Simulation summary

At the hybrid DFT (HSE06) level, near-interfacial V_O in a stack of nitrided SiO$_2$ on the polar basal planes of 4H-SiC (5.4 Å into the amorphous SiO$_2$ film, measured from interface 2 (C-polar (000-1) surface of 4H-SiC in contact with nitrided SiO$_2$), site with 2-fold coordination to Si) (remark: one site in one model; a metastable level; a lower state of another sort isn't counted; this method missed its lab check) shows a (+1/0) charge transition level above the VBM of 4H-SiC of 0.46 eV, a +1/0 charge-transition level with respect to the 4H-SiC CBM, positive below it of 2.67 eV, a (+1/0) charge transition level above the VBM of amorphous SiO$_2$ of 2.78 eV and an E$_C$ − E$_t$ (+1/0, a-SiO$_2$) of 4.69 eV.